Calculated properties

monoclinic ZrO2 in P2_1/c, point defect As_{O}, charge 0, spin 1/2, on the O site with 3 Zr at a mean 2.09 Å, about C1 symmetry, nucleus: Zr with 6 O at 2.07 to 2.29 Å and 1 As at 2.53 Å, 2.53 Å from the atom with the most spin by r2SCAN on HSE06 geometries (remark: this charge is never the stable one; the isotropic part is numerically unsure by about 3 MHz; the isotropic part lacks core polarization; in a test radical the isotropic part was over 25% off the all-electron value) → ⁹¹Zr isotropic hyperfine coupling constant -49.2 MHz